Computed values

We ran HSE06-D3(BJ)//r²SCAN+rVV10 on the reaction O-H* + MoO2Cl2 → O-MoO2Cl* + HCl at a full inhibitor layer of (dimethylamino)trimethylsilane (bound by SiMe3(NMe2) + H* → SiC3H9* + C2H7N; 2.7 per nm²), less one molecule per cell, on amorphous Al2O3 surface with an OH density of 7.2 nm⁻² (1.11 nm² cell) (remark: not checked against measurements; one patch of a glass that a learned potential made; the slab has a lower form) and found that its transition-state energy relative to the separated reactants is -0.86 eV, its activation barrier from the adsorbed state is 0.73 eV, its E(adsorbed products) − E(separated reactants) is -1.25 eV and its E(separated products) − E(separated reactants) is -0.95 eV. We ran rev-vdW-DF2//r²SCAN+rVV10 on the reaction Mo(NMe2)4 → Mo(NMe2)3* + NMe2* (Mo(NMe2)4 = tetrakis(dimethylamido)molybdenum) at a full inhibitor layer of (dimethylamino)trimethylsilane (bound by SiMe3(NMe2) → SiC5H14N* + ½ H2; 2.0 per nm²) on bare Mo(110) slab (1.54 nm² cell) (remark: not checked against measurements; a structure isn't fully relaxed; the inhibitors move aside, over an unknown barrier; the top may be a constrained point on the way into the layer) and found that its transition-state energy relative to the separated reactants is 2.88 eV and its ΔETS, inhibited minus uninhibited surface, each at its best site is 6.72 eV. We ran RPBE//r²SCAN+rVV10 on the reaction Ru(EtCp)2 → Ru(EtCp)* + EtCp* (Ru(EtCp)2 = bis(ethylcyclopentadienyl)ruthenium) on bare W(110) slab (1.13 nm² cell) (remark: r2SCAN+rVV10 missed its lab check on barriers; a higher saddle may lie on the way; crowded by its periodic images) and found that its transition-state energy relative to the separated reactants is -0.27 eV. We ran rev-vdW-DF2//r²SCAN+rVV10 on the reaction O-[C4H12NSi]* + CoCp2 → O-Co(C5H5)* + [C4H12NSi]C5H5 (CoCp2 = bis(cyclopentadienyl)cobalt) at a full inhibitor layer of bis(dimethylamino)dimethylsilane (bound by SiMe2(NMe2)2 + H* → SiC4H12N* + C2H7N; 0.7 per nm²) on methylated amorphous SiO2 (a model of SiOCH), with 2.8 Si-CH3 and 1.4 OH per nm² (1.45 nm² cell) (remark: not checked against measurements; from a constrained structure, not a true saddle; one patch of a glass that a learned potential made; the slab may have a lower form) and found that its transition-state energy relative to the separated reactants is 3.86 eV and its activation barrier from the adsorbed state is 4.43 eV. We ran r²SCAN+rVV10 on the reaction [C4H7O]* + Ru(dmbd)(CO)3 → [C4H7O]Ru(dmbd)(CO)2* + CO (Ru(dmbd)(CO)3 = tricarbonyl(2,3-dimethylbutadiene)ruthenium) at a full inhibitor layer of butanal (bound by butanal → C4H7O* + ½ H2; 5.6 per nm²), less one molecule per cell, on TiN(100) (clean surface) (1.78 nm² cell) (remark: not checked against measurements; from a constrained structure, not a true saddle) and found that its transition-state energy relative to the separated reactants is 3.14 eV. When the reaction O-[C4H12NSi]* + Ru(EtCp)2 → O-Ru(EtCp)* + [C4H12NSi]EtCp (Ru(EtCp)2 = bis(ethylcyclopentadienyl)ruthenium) at a full inhibitor layer of bis(dimethylamino)dimethylsilane (bound by SiMe2(NMe2)2 + H* → SiC4H12N* + C2H7N; 1.4 per nm²), less one molecule per cell, on Cu2O(100) with 5.6 bridging OH per nm² (a model of copper's native oxide) (1.43 nm² cell) is calculated with rev-vdW-DF2//r²SCAN+rVV10 (remark: not checked against measurements; from a constrained structure, not a true saddle), the transition-state energy relative to the separated reactants is 3.61 eV and the activation barrier from the adsorbed state is 4.66 eV. When the reaction [C2H5O]* + Ru(chd)(CO)3 → [C2H5O]Ru(chd)(CO)2* + CO (Ru(chd)(CO)3 = tricarbonyl(1,3-cyclohexadiene)ruthenium) at a full inhibitor layer of ethanol (bound by EtOH → C2H5O* + ½ H2; 5.7 per nm²), less one molecule per cell, on bare Ru(0001) slab (1.57 nm² cell) is calculated with optB88-vdW//r²SCAN+rVV10 (remark: not checked against measurements; from a constrained structure, not a true saddle; the top may be a constrained point on the way into the layer), the transition-state energy relative to the separated reactants is 0.16 eV. When the reaction Hf(OiPr)4 → C12H27HfO4* + H* (by C-H scission; Hf(OiPr)4 = tetraisopropoxohafnium) at a full inhibitor layer of butanethiol (bound by BuSH → C4H9S* + ½ H2; 6.1 per nm²) on bare Cu(111) slab (1.48 nm² cell) is calculated with rev-vdW-DF2//r²SCAN+rVV10 (remark: not checked against measurements; a surface atom is drawn up, over an unknown barrier; from a constrained structure, not a true saddle), the transition-state energy relative to the separated reactants is 3.04 eV, the activation barrier from the adsorbed state is 3.68 eV and the ΔETS, inhibited minus uninhibited surface, each at its best site is 3.44 eV. We ran ωB97M-V//r²SCAN+rVV10 on the reaction O-H* + SiH3(NSi2H6) → O-SiH3* + disilazane (first ligand exchange) on hydroxylated monoclinic HfO2(-111) with 2.3 terminal and 2.3 bridging OH/nm² (1.31 nm² cell) (remark: r2SCAN+rVV10 missed its lab check on barriers; other bonds change too) and found that its transition-state energy relative to the separated reactants is -0.54 eV, its reverse barrier from the adsorbed products is 0.48 eV and its maximum uphill energy along the full pathway through desorption, from any state to any later one is 0.48 eV. We ran r²SCAN+rVV10 on the reaction Si-N + H2S → Si-SH + H-N of one molecule with one Si-N bond in hydrogenated amorphous silicon nitride (SiN:H) with 20% H (modelled as Si44N62H26) (lowest found in a search over such bonds) (remark: barely checked against measurements; the glass is a bond-switching model; probably about 0.2 eV too low, to judge by coupled cluster on molecules; includes a lasting rearrangement of the glass) and found that its ΔE‡ (relative to the separated gas molecule and glass) is 0.15 eV. We ran PBE0-D3(BJ) on r²SCAN+rVV10 geometries on the reaction Si-N + H2 → Si-H + H-N of one molecule with one Si-N bond in Si40O40N18C10H14 model of amorphous SiOCN with 11 at.% hydrogen (at one 1.74 Å bond picked for a low transition state, with the attacked Si bonded to 1 O, 1 N and 2 C, and the leaving N to 1 H and 2 Si at angles of 113° and 121° to the bond) (remark: barely checked against measurements; the glass is a bond-switching model; probably about 0.2 eV too low, to judge by coupled cluster on molecules; the highest of 2 saddles) and found that its ΔE‡ (relative to the separated gas molecule and glass) is 1.72 eV and its ETS − E(lowest state of the molecule beside the bond) is 1.88 eV. When the reaction N-H* + MoO2(acac)2 → N-MoO2(acac)* + Hacac (MoO2(acac)2 = bis(acetylacetonato)dioxomolybdenum) at a full inhibitor layer of acetic acid (bound by AcOH + NH2* → C2H3O2* + NH3; 4.3 per nm²), less one molecule per cell, on amorphous Si3N4 with 4.3 NH2 and 4.3 NH per nm² (1.16 nm² cell) is calculated with optB88-vdW//r²SCAN+rVV10 (remark: not checked against measurements; its edge-sharing tetrahedra may be unusually reactive; one patch of a glass that a learned potential made; the slab has a lower form), the transition-state energy relative to the separated reactants is 0.22 eV, the ΔETS, inhibited minus uninhibited surface, each at its best site is 0.87 eV, the E(adsorbed products) − E(separated reactants) is -0.89 eV and the E(separated products) − E(separated reactants) is -0.15 eV.